Calculated properties

monoclinic ZrO₂, nitrogen-aluminum pair (N_{O}–Al_{Zr}), charge +2, on the O site with 3 Zr at 2.05 to 2.16 Å
functional: r2SCAN meta-GGA
net atomic charge from Bader analysis for one Zr atom 3.4 Å from the center of the defect: 2.64 e
net atomic charge from Bader analysis for one O atom 3.5 Å from the center of the defect: -1.38 e
average net Bader charge of 2 zirconium atoms at a distance of 3.7 Å from the defect centre: 2.67 e
net atomic charge from Bader analysis for one O atom 4.2 Å from the center of the defect: -1.31 e
net atomic charge from Bader analysis for one O atom 5.4 Å from the center of the defect: -1.33 e